Calculated properties

Task: estimate the LAK result for HfTiNb<sub>2</sub>Si<sub>4</sub> (Pm, monoclinic) (remark: doubtful: it includes the strain energy of another functional's geometry).
Answer: ΔH<sub>f</sub> -0.7 eV per atom

Q: What does PBE+U give for Mn4V3PbO12 (R-3)?
A: The ΔH<sub>f</sub> is -2.2 eV per atom.

Q: What does GGA-PBE give for BaMg<sub>2</sub>Sb<sub>2</sub> (P-3m1, trigonal)?
A: The ΔH<sub>f</sub> is -0.8 eV per atom.

Task: estimate the GGA-PBEsol result for Ca<sub>2</sub>AlTaO<sub>6</sub> (P4/mmm, tetragonal).
Answer: ΔH<sub>f</sub> -3.2 eV per atom

In experiments on RuSe2 (Pa-3), the formation enthalpy is -175.3 kJ/mol (298 K).
Task: estimate the PET-OMAD-S (machine-learned potential) result for RuSe2 (P-3m1) (remark: doubtful: it includes the strain energy of another functional's geometry).
Answer: ΔH<sub>f</sub> -0.2 eV per atom

In the lab, CdTe (F-43m) shows a formation enthalpy of -24 kcal/mol (300 K).
Q: What does r²SCAN give for CdTe (P6<sub>3</sub>/mmc, hexagonal)?
A: The ΔH<sub>f</sub> is -0.4 eV per atom.

In experiments on ZrO2 (baddeleyite, P21/c), the formation enthalpy is -1100.6 kJ/mol.
Q: What does GGA-PBEsol give for c-ZrO<sub>2</sub>?
A: The ΔH<sub>f</sub> is -3.5 eV per atom.

Q: What does MACE-MPA-0 (machine-learned potential) give for ZrMoSi4 (P2)?
A: The ΔH<sub>f</sub> is -0.4 eV per atom.

Q: What does PET-OMat-S (machine-learned potential) give for AgInPI (R3m, rhombohedral)?
A: The ΔH<sub>f</sub> is -0.1 eV per atom.

Q: What does optB88-vdW give for MoZrTe4 (P-6m2)?
A: The ΔH<sub>f</sub> is -0.5 eV per atom.

Task: estimate the PBE+U result for BaMg<sub>2</sub>V<sub>2</sub>O<sub>8</sub> (R-3, rhombohedral).
Answer: ΔH<sub>f</sub> -2.9 eV per atom

Q: What does GGA-PBEsol give for IrNi<sub>3</sub>Si<sub>4</sub> (Pm, monoclinic)?
A: The ΔH<sub>f</sub> is -0.6 eV per atom.

Q: What does GGA-PBEsol give for TiCoNiAl (P4mm, tetragonal)?
A: The ΔH<sub>f</sub> is -0.5 eV per atom.

Q: What does r²SCAN give for La<sub>2</sub>ScInO<sub>6</sub> (Fm-3m, cubic)?
A: The ΔH<sub>f</sub> is -3.1 eV per atom.

Task: estimate the MACE-MPA-0 (machine-learned potential) result for AlNO<sub>4</sub> (I-4, tetragonal).
Answer: ΔH<sub>f</sub> -1.2 eV per atom

Task: estimate the SevenNet-0 (machine-learned potential) result for CsAgF<sub>2</sub> (R-3m, rhombohedral).
Answer: ΔH<sub>f</sub> -1.7 eV per atom